When an N atom (bonded to 2 C and Hf; N-C 1.44 to 1.46 Å, N-Hf 2.03 Å) of intact adsorbed HfCp(NMe2)3 on am-SiO2 with a surface F concentration of 4.1 at./nm² (coverage 0.69 per nm²) is calculated with r2SCAN+rVV10 (remark: one small patch, and a learned potential made the glass; the surface is metastable, as it has a lower form), the height h above the top non-H atom of the adsorbate-free slab is 1.9 Å.